Simulation summary

1. pristine Co(0001), C atom (bonded to H, 2 C and Ru; C-C 1.42 Å, C-Ru 2.20 Å; one of 6 alike) of intact adsorbed (benzene)(1,3-cyclohexadiene)ruthenium, at a coverage of 1.19/nm²: r2SCAN on r2SCAN+rVV10 geometries (remark: partly dissociated, with a bond stretched by over 18%) ground-state QTAIM charge of C -0.04 e, spread of initial-state C 1s binding-energy shifts over like sites (maximum minus minimum) 0.20 eV